According to PBEsol on r2SCAN geometries, a recoil event initiated on the boron sublattice of BN (hexagonal BN structure, bonded to 3 N, 192-atom cell at 0 K, at r2SCAN+rVV10's lattice, kicked about 3° off [-1010], 3° from pointing at a bonded neighbour, on a line that passes 0.1 Å from the N atom 1.4 Å ahead, one trajectory after a recoil of 39.1 eV) (remark: not checked against measurements) has a maximum potential energy along the trajectory relative to the perfect crystal of 28.13 eV. At the RPBE on r2SCAN geometries level, a recoiling Hf atom in HfO2 (monoclinic baddeleyite structure, axes a < b < c, β = 99°, bonded to 7 O, 192-atom cell at 0 K, kicked along [-1 -0.09 0.02], 47° from pointing at a bonded neighbour, on a line that passes 0.8 Å from the O atom 3.5 Å ahead, one trajectory after a recoil of 51.4 eV) (remark: not checked against measurements) shows a maximum potential energy along the trajectory relative to the perfect crystal of 32.83 eV. According to PBEsol on r2SCAN geometries, a recoiling Si atom in SiO2 (α-quartz structure, bonded to 4 O, 180-atom cell at 0 K, kicked about 3° off [11-20], 56° from pointing at a bonded neighbour, on a line that passes 0.3 Å from the Si atom 4.9 Å ahead, one trajectory after a recoil of 35.7 eV) (remark: not checked against measurements) has a maximum potential energy along the trajectory relative to the perfect crystal of 26.45 eV. At the PBEsol on r2SCAN geometries level, a recoil event initiated on the gallium sublattice of ordered In$_{0.5}$Ga$_{0.5}$As (CuAu-ordered zinc blende, 4 As nearest neighbours, 144-atom supercell at 0 K, recoil along [0.79 -1 -0.08], 30° from the nearest bond direction, impact parameter 0.6 Å to the Ga atom 4.1 Å ahead, single trajectory, 13.1 eV recoil energy) (remark: not checked against measurements) shows a maximum potential energy along the trajectory relative to the perfect crystal of 8.88 eV. At the r2SCAN molecular dynamics level, a recoil event initiated on the gallium sublattice of hexagonal GaN [P6$_{3}$mc, No. 186] (wurtzite, coordinated by 4 N, 192-atom supercell at 0 K, recoil direction about 3° from [0001] and 3° from the direction to a bonded neighbor, impact parameter 0.1 Å with the N atom 1.9 Å ahead, single trajectory at a recoil energy of 42.8 eV) shows an excess potential energy over the defect-free crystal at t = 5.17 fs of 5.29 eV, an excess potential energy over the defect-free crystal at t = 8.34 fs of 10.57 eV, an excess potential energy over the defect-free crystal at t = 11.91 fs of 9.17 eV, an excess potential energy over the defect-free crystal at t = 17.6 fs of 16.49 eV, an excess potential energy over the defect-free crystal at t = 25.89 fs of 21.17 eV and an excess potential energy over the defect-free crystal at t = 38.15 fs of 20.33 eV.